With r2SCAN+rVV10 shifted to the HSE06 gap, we obtain for C10H4Cl8N2Zn (space group P42nm) an E_onset (direct absorption, α = 1/μm) of 4.41 eV, a theoretical blueshift of the absorption onset from the bandgap of 0.02 eV, an E_onset (direct absorption, α = 10/μm) of 4.66 eV, an α at 589 nm (direct transitions only) of 0.00 per μm and a photovoltaic efficiency limit of a 0.5 μm film from direct optical transitions of 0.0 %.
Calculations on Ca2MnBr6 (space group C2/m) with r2SCAN+U+rVV10 shifted to the HSE06 gap yield an E_onset (direct absorption, α = 1/μm) of 5.38 eV, a theoretical blueshift of the absorption onset from the bandgap of 0.66 eV, an E_onset (direct absorption, α = 10/μm) of 5.74 eV, an α at 589 nm (direct transitions only) of 0.00 per μm and a photovoltaic efficiency limit of a 0.5 μm film from direct optical transitions of 0.0 %.
Calculations on BaCaCuF7 (space group P21/c) with r2SCAN shifted to the HSE06 gap yield an E_onset (direct absorption, α = 1/μm) of 3.71 eV, a theoretical blueshift of the absorption onset from the bandgap of 0.09 eV, an E_onset (direct absorption, α = 10/μm) of 4.07 eV, an α at 589 nm (direct transitions only) of 0.00 per μm and a photovoltaic efficiency limit of a 0.5 μm film from direct optical transitions of 0.4 %.
Calculations on Cu(BF4)F (space group C2/c) with r2SCAN shifted to the HSE06 gap yield an E_onset (direct absorption, α = 1/μm) of 5.90 eV, a theoretical blueshift of the absorption onset from the bandgap of 0.76 eV, an E_onset (direct absorption, α = 10/μm) of 6.30 eV, an α at 589 nm (direct transitions only) of 0.00 per μm and a photovoltaic efficiency limit of a 0.5 μm film from direct optical transitions of 0.0 %.
With r2SCAN shifted to the HSE06 gap+SOC, we obtain for TlClO4 (space group Pnma) an E_onset (direct absorption, α = 1/μm) of 6.15 eV, a theoretical blueshift of the absorption onset from the bandgap of 0.23 eV, an E_onset (direct absorption, α = 10/μm) of 6.32 eV, an α at 589 nm (direct transitions only) of 0.00 per μm and a photovoltaic efficiency limit of a 0.5 μm film from direct optical transitions of 0.0 %.
With r2SCAN shifted to the HSE06 gap, we obtain for K2In2SnO6 (space group C2/m) an E_onset (direct absorption, α = 1/μm) of 4.45 eV, a theoretical blueshift of the absorption onset from the bandgap of 0.60 eV, an E_onset (direct absorption, α = 10/μm) of 4.94 eV, an α at 589 nm (direct transitions only) of 0.00 per μm and a photovoltaic efficiency limit of a 0.5 μm film from direct optical transitions of 0.0 %.
Calculations on Cs2As2O5 (space group P1) with r2SCAN shifted to the HSE06 gap yield an E_onset (direct absorption, α = 1/μm) of 5.47 eV, a theoretical blueshift of the absorption onset from the bandgap of 0.17 eV, an E_onset (direct absorption, α = 10/μm) of 5.59 eV, an α at 589 nm (direct transitions only) of 0.00 per μm and a photovoltaic efficiency limit of a 0.5 μm film from direct optical transitions of 0.0 %.
Calculations on C22H26N4O2S2 (space group P-1) with r2SCAN+rVV10 shifted to the HSE06 gap yield an E_onset (direct absorption, α = 1/μm) of 3.90 eV, a theoretical blueshift of the absorption onset from the bandgap of 0.24 eV, an E_onset (direct absorption, α = 10/μm) of 4.13 eV, an α at 589 nm (direct transitions only) of 0.00 per μm and a photovoltaic efficiency limit of a 0.5 μm film from direct optical transitions of 0.2 %.
With r2SCAN+U shifted to the HSE06 gap, we obtain for MnTiF6 (space group R-3) an E_onset (direct absorption, α = 1/μm) of 3.94 eV, a theoretical blueshift of the absorption onset from the bandgap of 0.00 eV, an E_onset (direct absorption, α = 10/μm) of 3.99 eV, an α at 589 nm (direct transitions only) of 0.00 per μm and a photovoltaic efficiency limit of a 0.5 μm film from direct optical transitions of 0.1 %.
With r2SCAN+rVV10 shifted to the HSE06 gap, we obtain for C2H9N9O (space group P-1) an E_onset (direct absorption, α = 1/μm) of 5.60 eV, a theoretical blueshift of the absorption onset from the bandgap of 0.06 eV, an E_onset (direct absorption, α = 10/μm) of 5.68 eV, an α at 589 nm (direct transitions only) of 0.00 per μm and a photovoltaic efficiency limit of a 0.5 μm film from direct optical transitions of 0.0 %.
Calculations on CsCrTiF6 (space group C2) with r2SCAN+U shifted to the HSE06 gap yield an E_onset (direct absorption, α = 1/μm) of 2.99 eV, a theoretical blueshift of the absorption onset from the bandgap of 0.02 eV, an E_onset (direct absorption, α = 10/μm) of 3.16 eV, an α at 589 nm (direct transitions only) of 0.00 per μm and a photovoltaic efficiency limit of a 0.5 μm film from direct optical transitions of 3.8 %.
With r2SCAN+U shifted to the HSE06 gap, we obtain for CaAgCrCl6 (space group P-31c) an E_onset (direct absorption, α = 1/μm) of 3.41 eV, a theoretical blueshift of the absorption onset from the bandgap of 0.16 eV, an E_onset (direct absorption, α = 10/μm) of 3.47 eV, an α at 589 nm (direct transitions only) of 0.00 per μm and a photovoltaic efficiency limit of a 0.5 μm film from direct optical transitions of 1.7 %.